Simulation summary

Q: What does r²SCAN+rVV10 give for a surface O atom (bonded to Zr, and to Hf of the adsorbate; accepting an H bond from O; 0.4 Å above the adsorbate-free surface's top heavy atom) beside the adsorbed product of the step O-Hf(NMe2)3* + H2O → O-Hf(NMe2)2(OH)* + HNMe2 (earlier: Hf(NMe2)4 binds at O-H and loses NMe2 as HNMe2) on OH-terminated m-ZrO2(-111) (4.5 bridging OH nm⁻²) (θ = 0.75 nm⁻²) (remark: the product may have lower forms)?
A: The O–Zr bond length is 2.09 Å, the surface–adsorbate O–Hf bond length is 1.89 Å and the H···A distance as acceptor A in O–H···A is 2.07 Å.

Task: estimate the r²SCAN+rVV10 result for a surface O atom (bonded to H and 2 Al, and to Zr of the adsorbate; level with the adsorbate-free surface's top heavy atom) beside the adsorbed product of the step O-H* + O-ZrCl3* → (O)2ZrCl2* + HCl (earlier: ZrCl4 binds at O-H and loses Cl as HCl) on hydroxylated α-Al2O3(0001), with 15.3 bridging OH per nm² (coverage 0.73 per nm²) (remark: the product may have lower forms).
Answer: surface–adsorbate O–Zr bond length 2.23 Å